r2SCAN, against HSE06's band edges run on Y2MoO6 (C2/c), interstitial O finished: donor ionization energy = 2.66 eV, defect acceptor level above the valence band edge = 1.77 eV, deepest defect level measured from the nearest band edge = 1.65 eV
r2SCAN+rVV10 run on β-TaON (P21/c) finished: calculated E_g = 2.3 eV; vs measured: band gap = 2.4 eV
HSE run on LaMnSbO6 (P312) finished: calculated E_g = 4.4 eV
a calculation of effective masses (r2SCAN on HSE06's structure, without spin-orbit coupling) run on CuZn2GaSe4 (I-4) finished: electron effective mass for density of states calculations = 0.11 m0, hole density-of-states effective mass = 1.89 m0, direction-averaged hole mass = 0.84 m0, closest approach in energy of the next band to the lowest conduction band in the vicinity of the CBM = 1.60 eV, minimum directional electron effective mass = 0.11 m0, maximum directional electron effective mass = 0.11 m0
r2SCAN+rVV10 run on Hf5Ge3 (P63/mcm) finished: elongation of the Wulff shape = 1, Wulff shape flatness = 1.1, Wulff area ratio A_{hkl}/A_total for the dominant form = 32 %, average surface energy of the equilibrium crystal shape = 2.178 J m⁻², E_f of a 5 nm nanoparticle = -0.447 eV/atom, sphericity (Wulff construction) = 0.96
r²SCAN run on ilmenite CdSnO3 (R-3) finished: O vacancy formation energy E_vac at the surface = 3.51 eV
r²SCAN run on Mo6GaGe (Pm-3), (211) facet finished: vacuum work function = 4.2 eV
the tool for HSE06 with many-body dispersion run on Nb5Se2 (I4/mmm), scheme: MBD-FI, parts: layers finished: HSE06 interlayer binding energy without van der Waals correction = 0.8 meV/Å^2
r²SCAN run on CuZn2AlS4 (I-42m) finished: E_form = -1.0 eV/atom
HSE run on AgGeSiAs3 (Cm) finished: calculated E_g = 0.0 eV
r2SCAN, against HSE06's band edges run on TeSO4 (Cc), substitutional Fe on the Te site (FeTe) finished: donor ionization energy = 3.30 eV, defect acceptor level above the valence band edge = 0.89 eV, deepest defect level measured from the nearest band edge = 1.71 eV, defect-related photoluminescence (PL) peak energy = 1.64 eV, classical capture barrier = 0.81 eV
HSE run on MgZn7O8 (P3m1) finished: volume = 12 Å3/atom
r²SCAN run on CaMo5O8 (P21/c) finished: G-modulus = 87 GPa, modulus of elasticity in tension = 225 GPa
r2SCAN+U run on KFeTi3O8 (Cm) finished: volume = 12 Å3/atom
r²SCAN run on Hf7Au10 (Cmce) finished: total magnetic moment per atom = 0.0 μB per atom
G₀W₀@r2SCAN run on InPS4 (I-4) finished: calculated E_g,dir − E_g (G0W0, no excitonic effects) = 0.19 eV